DFT results

Q: What does r2SCAN on r2SCAN+rVV10 geometries give for a surface W atom (bonded to H and 10 W; level with the adsorbate-free surface's top heavy atom; one of 2 alike) beside the adsorbed product of the step EtSH → SEt* + H* (EtSH dissociates at a bond to H) on pristine W(110) (adsorption density 0.88 nm⁻²) (remark: the product may have lower forms)?
A: The ground-state Bader charge of W is 0.11 e, the Bader charge on core-ionised W, counting the hole's positive charge is -0.48 e and the peak-to-peak variation of the initial-state tungsten 4f7/2 shift among like atoms is 0.08 eV.